DFT results

According to hybrid DFT (HSE06), Bi3InTa4O16 (P1) has a computed energy band gap of 4.2 eV. At the DFT (r2SCAN) level, LuAl3S6 (R3) shows a ρ_calc of 3.96 g cm⁻³, a formation energy with respect to competing phases of 91 meV atom⁻¹ and an atomization energy per atom of 4.71 eV per atom. At the an index that was given by hand level, InSn2Sb (R3m) (gap: HSE06, wavelength: 365, period: 100, width: 30, height: 150) (remark: with an index that was given by hand) shows a wire-grid transmission for the passed polarisation at 365 nm of 58 %, a thin-film refractive index (n) at λ = 365 nm of 4.01 and an optical constant k of the film at 365 nm of 2.47. According to r2SCAN+U+rVV10, NiGaAlO4 (P4_122) has a ρ_calc of 5.44 g cm⁻³ and a formation energy with respect to competing phases of -27 meV atom⁻¹.